{"formula": "indium antimonate (InSbO4)", "sg": "P4/m", "xc": "DFT (PBEsol)", "density [g/cm³]": 5.38, "energy above competing phases [meV/atom]": 85, "measured": "InSbO4 (tetragonal, P42/mnm): density 6.89 g/cm³ (calculated from lattice parameters)"}
{"formula": "scandium oxide hydroxide (ScO(OH))", "sg": "R3m", "case": "NSP calculation", "xc": "r2SCAN+rVV10", "density [g/cm³]": 3.11, "cohesive energy [eV/atom]": 5.88, "measured": "ScO(OH) (orthorhombic, Cmcm): density 3020 kg/m³"}
{"formula": "Lu2RuAl", "sg": "P4/mmm", "xc": "r2SCAN meta-GGA", "density [g/cm³]": 10.00, "energy above competing phases [meV/atom]": 56, "cohesive energy [eV/atom]": 5.15, "states at Fermi level [per eV per atom]": 0.53}
{"formula": "KAu5", "sg": "P6/mmm", "xc": "DFT (PBEsol)", "density [g/cm³]": 13.64, "energy above competing phases [meV/atom]": -33, "states at Fermi level [per eV per atom]": 0.22}